r2SCAN+rVV10 predicts that MgCd3S4 (space group Amm2) (-4.5% uniaxial strain along [001]) has a calculated direct band gap of 1.817 eV.

PBE predicts that Ge3 O12 Pb3 W1 (space group R3, #146) (-1% (0001) biaxial strain) has a calculated direct band gap of 3.675 eV.